DFT results

[r2SCANh] BeAg2SiSe4 (I-4), Mn substituting for Ag (site 1 of 2), 6.25% Mn: theoretical largest energy gap near the Fermi level = 2.099 eV, net spin magnetization integrated over the cell = 5.997 μ_B, maximum atom-resolved spin moment = 4.455 μ_B
[DD-r2SCANH] CaMgSc4O8 (R3m), cadmium incorporated on the scandium sublattice (CdSc) (4-fold site), substitution level 1/16: theoretical largest energy gap near the Fermi level = 5.275 eV, net spin magnetization integrated over the cell = 1 μ_B, maximum atom-resolved spin moment = 0.165 μ_B
[TPSSh] Ag2CuAsO4 (P1), Cl substituting for O (site 3 of 4), 1 in 16 (remark: doubtful): theoretical largest energy gap near the Fermi level = 0.637 eV
[HSE06 hybrid DFT] Sr2Mg2Sb3 (P-1), neutral vacant magnesium site (VMg) (site 2 of 2), supercell of 28 atoms: theoretical largest energy gap near the Fermi level = 0.770 eV, theoretical HOMO-LUMO energy gap ΔE_HL = 0.000 eV